Calculations on Ba2F6LiNa in R-3 with r²SCAN yield a volumetric mass density of 5.02 g/cm^3, an energy relative to the most stable decomposition products of 40 meV/atom and a cohesive energy of the solid of 4.90 eV per atom.

With r²SCAN+U, we obtain for CrF6Mg2 in P2/m a volumetric mass density of 3.03 g/cm^3 and an energy relative to the most stable decomposition products of 80 meV/atom.

With r²SCAN+rVV10, we obtain for antifluorite Rb2S in Fm-3m a volumetric mass density of 2.95 g/cm^3, an energy relative to the most stable decomposition products of -423 meV/atom and a cohesive energy of the solid of 2.81 eV per atom. Measurements on Rb2S (Fm-3m) find a density of 2912 kg/m³ (298 K) and a cohesive energy of 2.75 eV per atom (heats of formation).

With GGA-PBE, we obtain for indium(I) bromide in Pnma a volumetric mass density of 4.72 g/cm^3, an energy relative to the most stable decomposition products of 2 meV/atom and a cohesive energy of the solid of 2.53 eV per atom. As measured, InBr (orthorhombic, Cmcm) has a density of 4.96 g/cm³.

With r²SCAN, we obtain for NiMnSe2 in Pna21 a volumetric mass density of 5.06 g/cm^3 and a cohesive energy of the solid of 3.80 eV per atom.

With r²SCAN, we obtain for Co6PdPt in Fm-3m a volumetric mass density of 11.23 g/cm^3, an energy relative to the most stable decomposition products of 43 meV/atom, a cohesive energy of the solid of 4.79 eV per atom and a N(EF) of 0.67 per eV per atom.

Calculations on As2F3Mn2Ta in Amm2 with r²SCAN+rVV10 yield a volumetric mass density of 5.80 g/cm^3, an energy relative to the most stable decomposition products of 399 meV/atom, a cohesive energy of the solid of 4.49 eV per atom and a N(EF) of 0.10 per eV per atom.

With r²SCAN, we obtain for Sr2CoN2 in I4/mmm a volumetric mass density of 4.69 g/cm^3 and a cohesive energy of the solid of 4.26 eV per atom.

With r²SCAN, we obtain for AsCaPt in I4_1md a volumetric mass density of 8.08 g/cm^3, an energy relative to the most stable decomposition products of -78 meV/atom, a cohesive energy of the solid of 4.70 eV per atom and a N(EF) of 0.29 per eV per atom.

Calculations on strontium chlorofluoride in I4_1md with r²SCAN yield a volumetric mass density of 3.78 g/cm^3, an energy relative to the most stable decomposition products of 113 meV/atom and a cohesive energy of the solid of 4.82 eV per atom.

Calculations on Ca3MnO2(OH)5 in P-1 with r²SCAN+U+rVV10 yield a volumetric mass density of 2.79 g/cm^3.

Calculations on PtYZn2 in Cmcm with r²SCAN yield a volumetric mass density of 9.48 g/cm^3, an energy relative to the most stable decomposition products of 33 meV/atom, a cohesive energy of the solid of 3.97 eV per atom and a N(EF) of 0.54 per eV per atom.